Simulation summary

[DFT-PBEsol] InCdVBr6 (P312): formation energy from the elements = -0.92 eV per atom
[DFT (LDA)] CaInO6I (P312) (remark: doubtful: it includes the strain energy of another functional's geometry): formation energy from the elements = -1.80 eV per atom
[DFT-PBEsol] V-Ru-Fe compound VRuFe4 (F-43m), cell parameters taken from TaRuFe4 (remark: doubtful): electronic density of states near the Fermi level (within about 0.2 eV) = 1.440 states/eV per atom, spin polarisation of the electronic states near the Fermi level = -5.96 %, largest on-site spin moment = 1.612 Bohr magnetons
[DFT-PBEsol] Ta-V-Fe-Co compound Ta2VFeCo2 (C2/m): volume = 12.8 Å3/atom
[mTASK] AsVO4 (I41/amd): conduction-band effective mass = 0.73 m₀
[DFT-PBEsol] In5PAs4 (I-4m2), +2.4% biaxial strain in the (001) plane: volume = 28.2 Å3/atom
[HSE12] Ba-Sr-Ca-Zn compound BaSrCa2Zn (P4/mmm): calculated band gap = 0.00 eV
[optB88-vdW] Rh5Ge3 (Cmmm), on the lattice of Rh5Sn3: electronic density of states near the Fermi level (within about 0.2 eV) = 0.530 states/eV per atom
[MACE-MPA-0 (machine-learned potential)] beryllium copper tin arsenide (BeCuSn2As4) (I-42m): formation energy from the elements = -0.10 eV per atom
[PET-OMat-S (machine-learned potential)] lead tin sulfide (PbSnS2) (R-3m): formation energy from the elements = -0.49 eV per atom
[DFT-PBEsol] Sc-Ti-Pd-Al compound ScTiPd4Al2 (P4/mmm) (remark: without LO-TO splitting): ω_max(Γ) = 316 1/cm
[DFT-HSE06] Ca-La-Zn compound CaLaZn4 (F-43m): calculated band gap = 0.00 eV
[DFT-PBEsol] Rb2SBr4I2 (C2/m) (remark: doubtful): εs = 11.9
[MACE-MPA-0 (machine-learned potential)] 15R-SiC (R3m), +0.8% biaxial strain in the (11-20) plane (remark: without LO-TO splitting): ω_max(Γ) = 847 1/cm; vs experiment: unstrained SiC (15R, R3m): highest zone-centre phonon 965 cm⁻¹ (Raman)
[optB88-vdW] In5NAs3Sb (R3m): electronic density of states near the Fermi level (within about 0.2 eV) = 0.101 states/eV per atom
[DFT-PBEsol] lanthanum platinum magnesium nitride (La2PtMgN) (P4/mmm): B0 = 92 GPa
[HSEsol+SOC] La-Ta-Nb-Au compound La2TaNb3Au4 (C222): calculated band gap = 0.00 eV
[MACE-MPA-0 (machine-learned potential)] Na2Pd3O4 (Immm): frequency of the lowest Γ-point optical mode (negative values denote imaginary frequencies) = 76.98 1/cm
[r2SCAN+rVV10] Ge3Sc2Se2Te4 (R3m): electronic density of states near the Fermi level (within about 0.4 eV) = 0.189 states/eV per atom
[LAK] TaVAl (Imma): volume = 15.9 Å3/atom
[DFT-HSE06] In3AlP3As (Amm2), under biaxial strain of +2.4% in the (010) plane: calculated minimum vertical band gap = 1.166 eV
[r2SCAN+D3(BJ)+SOC] RbTaSBr4 (C2): formation energy from the elements = -1.52 eV per atom
[DFT-HSE06] barium magnesium thallium chloride (BaMgTl2Cl6) (R-3), cell parameters taken from SrMgTl2Cl6: calculated band gap = 5.13 eV
[DFT-r2SCAN] ScAgSeTe (R-3m), pressurized to 1.5 GPa: volume = 24.3 Å3/atom
[DFT-PBEsol] Ta-W compound TaW3 (Immm), under biaxial strain of -1% in the (001) plane: volume = 15.9 Å3/atom
[MN15-L] cesium lithium cadmium sulfide (CsLiCdS2) (I-4m2): calculated minimum vertical band gap = 2.860 eV
[DFT-r2SCAN] francium gold chloride (Fr2AuCl5) (P4/mmm), cell parameters taken from Fr2CuCl5: calculated band gap = 0.00 eV
[OFR2] MgZr2Ti (P4/mmm) (remark: doubtful): Fermi-surface average of vF = 2.676 10⁵ m/s
[DFT-HSE06] ScGeS (P4/nmm): formation energy from the elements = -1.30 eV per atom
[DFT-PBEsol] Ni-Cu-Al compound Ni2CuAl (P4/mmm): B0 = 189 GPa
[DFT-r2SCAN] potassium silver phosphide (K3Ag3P2) (R-3m): εs = 12.2
[PBEsol+D3(BJ)] Au-Ag-Sn compound Au4AgSn3 (Pmm2), +1% axial strain in the [001] direction: electronic density of states near the Fermi level (within about 0.2 eV) = 0.390 states/eV per atom